a shorted capacitor of tetragonal (P4mm) PbTiO3 (001) between Pt(001) electrodes, 17 cation planes thick, ending in PbO, fcc Pt strained to fit the film, abrupt single-domain model, with Sr in place of all the outermost cations at its top interface, polarized toward the top interface / r2SCAN+rVV10 (remark: the same calculation in HSE06 missed its lab check; carriers spilled into the film in r2SCAN+rVV10, so barriers and fields reflect a pinned band edge, not the interface) / electron barrier (interface that the polarization points away from): 1.13 eV / electron barrier (interface that the polarization points toward): -0.30 eV / hole barrier (interface that the polarization points away from): 0.85 eV / hole barrier (interface that the polarization points toward): 2.29 eV
MFM capacitor at V = 0 (film: Pca21 Hf<sub>0.5</sub>Zr<sub>0.5</sub>O<sub>2</sub> (001), both electrodes: W (110)), 10 cation monolayers, no alloy disorder, single-domain state, abrupt contacts to bcc W strained onto the film, P defined relative to centrosymmetric cubic fluorite / HSE06 band edges on the r2SCAN+rVV10 line-up (remark: this method missed its lab check) / electron barrier (interface that the polarization points away from): 1.97 eV / electron barrier (interface that the polarization points toward): 2.34 eV / hole barrier (interface that the polarization points away from): 3.79 eV / hole barrier (interface that the polarization points toward): 3.42 eV
w-Al<sub>0.67</sub>Sc<sub>0.33</sub>N(0001) capacitor (Al(111) electrodes, shorted, V = 0), 12 cation layers, ordered zigzag chains of the minority cation, mismatch taken up by straining the fcc Al, abrupt interfaces, no domain walls / RPBE on r2SCAN+rVV10 geometries (remark: the same calculation in HSE06 missed its lab check; an electrode reconstructed) / electron barrier (interface that the polarization points away from): 0.80 eV / electron barrier (interface that the polarization points toward): 0.98 eV / hole barrier (interface that the polarization points away from): 2.19 eV / hole barrier (interface that the polarization points toward): 2.00 eV
MFM capacitor at V = 0 (film: Pca21 Hf<sub>0.5</sub>Zr<sub>0.5</sub>O<sub>2</sub> (001), both electrodes: TiN (111) with Ti termination), d = 6 cation planes, ordered cation sublattice, B1-phase TiN strained to be commensurate with the film, one domain, abrupt junctions, P referred to the cubic fluorite parent phase / r2SCAN+rVV10 (remark: the same calculation in HSE06 missed its lab check; the film is so thin that its interfaces distort its middle; the film became distorted at an interface) / electron barrier (interface that the polarization points away from): 0.80 eV / electron barrier (interface that the polarization points toward): 0.45 eV / hole barrier (interface that the polarization points away from): 3.72 eV / hole barrier (interface that the polarization points toward): 4.07 eV
MFM capacitor at V = 0 (film: Pca21 Hf<sub>0.5</sub>Zr<sub>0.5</sub>O<sub>2</sub> (001), both electrodes: HfN (111) with Hf termination), d = 8 cation planes, ordered cation sublattice, B1-phase HfN strained to be commensurate with the film, one domain, abrupt junctions, P referred to the cubic fluorite parent phase / r2SCAN+rVV10 (remark: the same calculation in HSE06 missed its lab check; the electrode is strained by up to 5.3%; the film became distorted at an interface) / electron barrier (interface that the polarization points away from): 0.86 eV / electron barrier (interface that the polarization points toward): 0.53 eV / hole barrier (interface that the polarization points away from): 3.72 eV / hole barrier (interface that the polarization points toward): 4.05 eV
ferroelectric orthorhombic (Pca2_1) HfO<sub>2</sub>(111) sandwiched between short-circuited Si-terminated NiSi<sub>2</sub>(111) electrodes, film thickness 6 cation planes, fluorite-structured NiSi<sub>2</sub> strained in-plane to match the film, atomically sharp interfaces, single-domain state, P measured from cubic fluorite / PBEsol on r2SCAN+rVV10 geometries (remark: the same calculation in HSE06 missed its lab check; the electrode is strained by up to 6.5%) / electron barrier (interface that the polarization points away from): 1.04 eV / electron barrier (interface that the polarization points toward): 1.46 eV / hole barrier (interface that the polarization points away from): 3.36 eV / hole barrier (interface that the polarization points toward): 2.94 eV
(0001)-oriented wurtzite AlN between short-circuited carbon-terminated TaC(111) electrodes, t<sub>FE</sub> = 8 cation layers, TaC (rock salt) strained to the FE, abrupt interfaces, single domain / PBEsol with a finer k-mesh on r2SCAN+rVV10 geometries (remark: the same calculation in HSE06 missed its lab check) / electron barrier (interface that the polarization points away from): 1.29 eV / electron barrier (interface that the polarization points toward): 2.87 eV / hole barrier (interface that the polarization points away from): 2.98 eV / hole barrier (interface that the polarization points toward): 1.39 eV
TiN(001)/P4mm-KNbO<sub>3</sub>(001)/TiN(001) capacitor under short-circuit boundary conditions, 17 cation planes thick, ending in NbO2, rock-salt TiN strained to fit the film, abrupt single-domain model / r2SCAN+rVV10 (remark: the same calculation in HSE06 missed its lab check; the electrode is strained by up to 6.0%; sensitive to the k-mesh; carriers spilled into the film in r2SCAN+rVV10, so barriers and fields reflect a pinned band edge, not the interface) / electron barrier (interface that the polarization points away from): -0.35 eV / electron barrier (interface that the polarization points toward): -0.37 eV / hole barrier (interface that the polarization points away from): 2.33 eV / hole barrier (interface that the polarization points toward): 2.35 eV
tetragonal PbTiO<sub>3</sub>(001) film (space group P4mm) between two short-circuited IrO<sub>2</sub>-terminated SrIrO<sub>3</sub>(001) electrodes, single-domain PbO-terminated slab, 17 cation layers thick, cubic perovskite SrIrO<sub>3</sub> constrained to the slab's in-plane lattice, abrupt contacts / RPBE on r2SCAN+rVV10 geometries (remark: the same calculation in HSE06 missed its lab check; a band edge is near the Fermi level in r2SCAN+rVV10, so carriers may spill into the film) / electron barrier (interface that the polarization points away from): 0.98 eV / electron barrier (interface that the polarization points toward): -0.04 eV / hole barrier (interface that the polarization points away from): 0.76 eV / hole barrier (interface that the polarization points toward): 1.78 eV
a shorted capacitor of polar (Pca21) ZrO2 (001) between Zr-ended ZrN(111) electrodes, 8 cation planes thick, rock-salt ZrN strained to fit the film, abrupt single-domain model, polarization counted from cubic fluorite / LDA on r2SCAN+rVV10 geometries (remark: the same calculation in HSE06 missed its lab check; the electrode is strained by up to 6.2%; a band edge is near the Fermi level in r2SCAN+rVV10, so carriers may spill into the film) / electron barrier (interface that the polarization points away from): 0.53 eV / electron barrier (interface that the polarization points toward): 0.29 eV / hole barrier (interface that the polarization points away from): 3.28 eV / hole barrier (interface that the polarization points toward): 3.52 eV
shorted capacitor of polar (Pca21) Hf0.5Zr0.5O2 (001) on W(110) and under Mo(110), 8 cation planes thick, ordered alloy, bcc W and bcc Mo strained to fit the film, abrupt single-domain model, polarization counted from cubic fluorite, polarized away from the top interface / LDA on r2SCAN+rVV10 geometries (remark: the same calculation in HSE06 missed its lab check; sensitive to the k-mesh) / electron barrier (interface that the polarization points away from): 1.36 eV / electron barrier (interface that the polarization points toward): 1.55 eV / hole barrier (interface that the polarization points away from): 2.63 eV / hole barrier (interface that the polarization points toward): 2.44 eV
MFM capacitor at V = 0 (film: Pca21 Hf<sub>0.5</sub>Zr<sub>0.5</sub>O<sub>2</sub> (001), both electrodes: ZrB<sub>2</sub> (0001) with Zr termination), 8 cation layers thick, ordered alloy, AlB<sub>2</sub>-type ZrB<sub>2</sub> strained to match the film, abrupt interfaces, single domain, polarization relative to cubic fluorite / HSE06 band edges on the r2SCAN+rVV10 line-up (remark: this method missed its lab check; the film became distorted at an interface) / electron barrier (interface that the polarization points away from): 1.32 eV / electron barrier (interface that the polarization points toward): 0.90 eV / hole barrier (interface that the polarization points away from): 4.43 eV / hole barrier (interface that the polarization points toward): 4.85 eV
short-circuited TiN(111)/HfO<sub>2</sub>(100)/TiN(111) heterostructure with Ti-terminated TiN and with HfO<sub>2</sub> in the tetragonal P42/nmc phase, 8 cation planes thick, clamped to the polar phase's lattice, pseudocubic indices, fourfold axis in the plane along the polar phase's long axis, rock-salt TiN strained to fit the film, abrupt single-domain model / PBEsol on r2SCAN+rVV10 geometries (remark: the same calculation in HSE06 missed its lab check) / electron barrier (mean of both interfaces): 0.63 eV / hole barrier (mean of both interfaces): 3.89 eV
tetragonal PbTiO<sub>3</sub>(001) film (space group P4mm) between two short-circuited SrO-terminated SrRuO<sub>3</sub>(001) electrodes, 17 cation planes thick, ending in TiO2, cubic perovskite SrRuO3 strained to fit the film, abrupt single-domain model, with Hf in place of all the outermost cations at its top interface, polarized toward the top interface / r2SCAN+rVV10 (remark: the same calculation in HSE06 missed its lab check; sensitive to spin; a band edge is near the Fermi level in r2SCAN+rVV10, so carriers may spill into the film) / electron barrier (interface that the polarization points away from): 1.68 eV / electron barrier (interface that the polarization points toward): 0.19 eV / hole barrier (interface that the polarization points away from): 0.28 eV / hole barrier (interface that the polarization points toward): 1.77 eV
TiN(001)/P4mm-BaTiO<sub>3</sub>(001)/TiN(001) capacitor under short-circuit boundary conditions, 16 cation planes thick, ending in TiO2 below and BaO above, rock-salt TiN strained to fit the film, abrupt single-domain model, polarized away from the top interface / r2SCAN+rVV10 (remark: the same calculation in HSE06 missed its lab check; the electrode is strained by up to 6.1%; carriers spilled into the film in r2SCAN+rVV10, so barriers and fields reflect a pinned band edge, not the interface; rough, as the potential in the film isn't linear) / electron barrier (interface that the polarization points away from): -0.49 eV / electron barrier (interface that the polarization points toward): -0.07 eV / hole barrier (interface that the polarization points away from): 2.72 eV / hole barrier (interface that the polarization points toward): 2.30 eV
MFM capacitor at V = 0 (film: Pca21 Hf<sub>0.5</sub>Zr<sub>0.5</sub>O<sub>2</sub> (111), both electrodes: Ru (0001)), thickness: 8 cation planes, alloy: ordered, electrodes: hcp Ru strained to the film, model: abrupt single-domain, P reference: cubic fluorite / PBEsol on r2SCAN+rVV10 geometries (remark: the same calculation in HSE06 missed its lab check) / electron barrier (interface that the polarization points away from): 1.56 eV / electron barrier (interface that the polarization points toward): 1.75 eV / hole barrier (interface that the polarization points away from): 2.46 eV / hole barrier (interface that the polarization points toward): 2.27 eV
Au(001)/P4mm-KNbO<sub>3</sub>(001)/Au(001) junction in short circuit, 17 cation planes thick, ending in KO, fcc Au strained to fit the film, abrupt single-domain model / PBEsol on r2SCAN+rVV10 geometries (remark: the same calculation in HSE06 missed its lab check; a band edge is near the Fermi level in r2SCAN+rVV10, so carriers may spill into the film) / electron barrier (interface that the polarization points away from): 1.47 eV / electron barrier (interface that the polarization points toward): 1.14 eV / hole barrier (interface that the polarization points away from): 0.07 eV / hole barrier (interface that the polarization points toward): 0.41 eV
tetragonal BaTiO<sub>3</sub>(001) film (space group P4mm) between two short-circuited RuO<sub>2</sub>-terminated SrRuO<sub>3</sub>(001) electrodes, single-domain BaO-terminated slab, 17 cation layers thick, cubic perovskite SrRuO<sub>3</sub> constrained to the slab's in-plane lattice, abrupt contacts / PBEsol with a finer k-mesh on r2SCAN+rVV10 geometries (remark: the same calculation in HSE06 missed its lab check; sensitive to spin; a band edge may be pinned at the Fermi level) / electron barrier (interface that the polarization points away from): 0.79 eV / electron barrier (interface that the polarization points toward): 0.11 eV / hole barrier (interface that the polarization points away from): 1.01 eV / hole barrier (interface that the polarization points toward): 1.70 eV
ferroelectric orthorhombic (Pca2_1) HfO<sub>2</sub>(001) sandwiched between short-circuited Si-terminated CoSi<sub>2</sub>(001) electrodes, film thickness 8 cation planes, fluorite-structured CoSi<sub>2</sub> strained in-plane to match the film, atomically sharp interfaces, single-domain state, P measured from cubic fluorite / PBEsol in Quantum ESPRESSO on r2SCAN+rVV10 geometries (remark: the same calculation in HSE06 missed its lab check; the electrode is strained by up to 5.6%) / electron barrier (interface that the polarization points away from): 1.64 eV / electron barrier (interface that the polarization points toward): 1.55 eV / hole barrier (interface that the polarization points away from): 2.75 eV / hole barrier (interface that the polarization points toward): 2.84 eV
wurtzite AlN (0001) film sandwiched between short-circuited MoO<sub>2</sub>-terminated SrMoO<sub>3</sub>(001) electrodes, 8 cation planes thick, cubic perovskite SrMoO3 strained to fit the film, single domain / spin-polarized r2SCAN+rVV10 on geometries relaxed without spin (remark: the same calculation in HSE06 missed its lab check; an electrode reconstructed; an interface reacted; sensitive to spin) / electron barrier (interface that the polarization points away from): 3.69 eV / electron barrier (interface that the polarization points toward): 2.34 eV / hole barrier (interface that the polarization points away from): 1.20 eV / hole barrier (interface that the polarization points toward): 2.55 eV
MFM capacitor at V = 0 (film: Pca21 Hf<sub>0.5</sub>Zr<sub>0.5</sub>O<sub>2</sub> (111), both electrodes: Ti (0001)), thickness: 6 cation planes, alloy: ordered, electrodes: hcp Ti strained to the film, model: abrupt single-domain, P reference: cubic fluorite / LDA on r2SCAN+rVV10 geometries (remark: the same calculation in HSE06 missed its lab check; the electrode is strained by up to 7.9%; an electrode reconstructed) / electron barrier (interface that the polarization points away from): 0.81 eV / electron barrier (interface that the polarization points toward): 0.91 eV / hole barrier (interface that the polarization points away from): 3.14 eV / hole barrier (interface that the polarization points toward): 3.04 eV
MFM capacitor at V = 0 (film: Pca21 ZrO<sub>2</sub> (001), both electrodes: RuO<sub>2</sub> (100) with O termination), 8 cation planes thick, rutile RuO2 strained to fit the film, abrupt single-domain model, polarization counted from cubic fluorite, polarity named as it started / TASK on r2SCAN+rVV10 geometries (remark: the same calculation in HSE06 missed its lab check; the film's middle turned into the tetragonal phase; an electrode reconstructed; sensitive to spin) / electron barrier (interface that the polarization points away from): 3.22 eV / electron barrier (interface that the polarization points toward): 3.28 eV / hole barrier (interface that the polarization points away from): 2.11 eV / hole barrier (interface that the polarization points toward): 2.05 eV
(0001)-oriented wurtzite Al<sub>0.67</sub>Sc<sub>0.33</sub>N between short-circuited aluminum-terminated RuAl(001) electrodes, 8 cation layers, cation-ordered alloy with the minority species in zigzag chains, CsCl-structured RuAl strained into lattice match with the film, sharp-interface monodomain model / PBEsol on r2SCAN+rVV10 geometries (remark: the same calculation in HSE06 missed its lab check; the electrode is strained by up to 5.5%) / electron barrier (interface that the polarization points away from): 0.54 eV / electron barrier (interface that the polarization points toward): 0.61 eV / hole barrier (interface that the polarization points away from): 2.27 eV / hole barrier (interface that the polarization points toward): 2.21 eV
capacitor stack at 0 V (film: wurtzite AlN (0001), both electrodes: N-terminated MoN (0001)), 8-cation-layer film, MoN electrodes (NiAs structure) strained to the film's lattice, monodomain, sharp interfaces / PBEsol on r2SCAN+rVV10 geometries (remark: the same calculation in HSE06 missed its lab check; an electrode reconstructed) / electron barrier (interface that the polarization points away from): 2.63 eV / electron barrier (interface that the polarization points toward): 3.35 eV / hole barrier (interface that the polarization points away from): 1.61 eV / hole barrier (interface that the polarization points toward): 0.89 eV
SrVO<sub>3</sub>(001)/Pca2_1-Hf<sub>0.5</sub>Zr<sub>0.5</sub>O<sub>2</sub>(001)/SrVO<sub>3</sub>(001) heterostructure in short circuit with SrO electrode termination at both interfaces, 8 cation planes thick, ordered alloy, cubic perovskite SrVO3 strained to fit the film, abrupt single-domain model, polarization counted from cubic fluorite / spin-polarized r2SCAN+rVV10 on geometries relaxed without spin (remark: the same calculation in HSE06 missed its lab check; the electrode is strained by up to 6.8%; sensitive to spin) / electron barrier (interface that the polarization points away from): 1.95 eV / electron barrier (interface that the polarization points toward): 2.33 eV / hole barrier (interface that the polarization points away from): 2.67 eV / hole barrier (interface that the polarization points toward): 2.29 eV
MFM capacitor at V = 0 (film: Pca21 ZrO<sub>2</sub> (001), both electrodes: TiN (111) with Ti termination), 6-cation-layer film, NaCl-type TiN coherently strained to it, single domain, atomically abrupt interfaces, cubic fluorite as the polarization reference / LDA on r2SCAN+rVV10 geometries (remark: the same calculation in HSE06 missed its lab check; the film is so thin that its interfaces distort its middle; a band edge may be pinned at the Fermi level) / electron barrier (interface that the polarization points away from): 0.51 eV / electron barrier (interface that the polarization points toward): 0.29 eV / hole barrier (interface that the polarization points away from): 3.23 eV / hole barrier (interface that the polarization points toward): 3.45 eV
a shorted capacitor of tetragonal (P4mm) BaTiO3 (001) between Pd(001) electrodes, 16 cation planes thick, ending in TiO2 below and BaO above, fcc Pd strained to fit the film, abrupt single-domain model, polarized toward the top interface, reached by spontaneous reversal from the opposite polarity / TASK on r2SCAN+rVV10 geometries (remark: the same calculation in HSE06 missed its lab check) / electron barrier (interface that the polarization points away from): 0.75 eV / electron barrier (interface that the polarization points toward): 0.83 eV / hole barrier (interface that the polarization points away from): 1.88 eV / hole barrier (interface that the polarization points toward): 1.80 eV
Ru(0001)/w-GaN(0001)/Ru(0001) junction in short circuit, 8 cation planes thick, hcp Ru strained to fit the film, abrupt single-domain model / PBEsol with a finer k-mesh on r2SCAN+rVV10 geometries (remark: the same calculation in HSE06 missed its lab check; in GaN, electron barriers came out too high and hole barriers too low) / electron barrier (interface that the polarization points away from): 0.75 eV / electron barrier (interface that the polarization points toward): 1.22 eV / hole barrier (interface that the polarization points away from): 1.14 eV / hole barrier (interface that the polarization points toward): 0.67 eV
MFM capacitor at V = 0 (film: Pca21 ZrO<sub>2</sub> (001), both electrodes: ZrB<sub>2</sub> (0001) with B termination), 8 cation monolayers, single-domain state, abrupt contacts to AlB<sub>2</sub>-type ZrB<sub>2</sub> strained onto the film, P defined relative to centrosymmetric cubic fluorite / r2SCAN+rVV10 (remark: the same calculation in HSE06 missed its lab check) / electron barrier (interface that the polarization points away from): 1.70 eV / electron barrier (interface that the polarization points toward): 1.84 eV / hole barrier (interface that the polarization points away from): 2.76 eV / hole barrier (interface that the polarization points toward): 2.62 eV
w-Al<sub>0.67</sub>Sc<sub>0.33</sub>N(0001) capacitor (Pt(111) electrodes, shorted, V = 0), 8 cation planes thick, ordered alloy with zigzag chains of the rarer cation, at +1% biaxial strain, fcc Pt strained to fit the film, abrupt single-domain model / r2SCAN+rVV10 (remark: the same calculation in HSE06 missed its lab check) / electron barrier (interface that the polarization points away from): 1.74 eV / electron barrier (interface that the polarization points toward): 1.94 eV / hole barrier (interface that the polarization points away from): 1.33 eV / hole barrier (interface that the polarization points toward): 1.13 eV
Pt(001)/P4mm-KNbO<sub>3</sub>(001)/Pt(001) junction in short circuit, 17 cation planes thick, ending in KO, fcc Pt strained to fit the film, abrupt single-domain model / PBEsol with a finer k-mesh on r2SCAN+rVV10 geometries (remark: the same calculation in HSE06 missed its lab check; a band edge may be pinned at the Fermi level) / electron barrier (interface that the polarization points away from): 0.96 eV / electron barrier (interface that the polarization points toward): 0.20 eV / hole barrier (interface that the polarization points away from): 0.58 eV / hole barrier (interface that the polarization points toward): 1.35 eV
tetragonal BaTiO<sub>3</sub>(001) film (space group P4mm) between two short-circuited IrO<sub>2</sub>-terminated SrIrO<sub>3</sub>(001) electrodes, single-domain BaO-terminated slab, 17 cation layers thick, cubic perovskite SrIrO<sub>3</sub> constrained to the slab's in-plane lattice, abrupt contacts / HSE06 band edges on the r2SCAN+rVV10 line-up (remark: this method missed its lab check; a band edge is near the Fermi level in r2SCAN+rVV10, so carriers may spill into the film) / electron barrier (interface that the polarization points away from): 1.37 eV / electron barrier (interface that the polarization points toward): 0.58 eV / hole barrier (interface that the polarization points away from): 1.93 eV / hole barrier (interface that the polarization points toward): 2.72 eV